Calculated properties

PBEsol on rescaled r2SCAN geometries gives cleavage along a (111) plane doped with Re at Co sites in CoSi2 (Fm-3m, cubic) (fluorite-type structure, 2.05 Re per nm² (1 per 4 primitive surface cells), charge-neutral cell, cleaved between atomic planes 1.53 Å apart, Si-terminated on both sides) (remark: not checked against measurements) a change in rigid work of separation per Re atom relative to the pure crystal of -0.42 eV, an ideal cleavage strength (rigid separation, estimated at the opening where the r2SCAN stress peaks) of 28.0 GPa and a relative shift of the maximum traction from the pure-crystal value, estimated at the opening of maximum traction in r2SCAN of -3.9 %.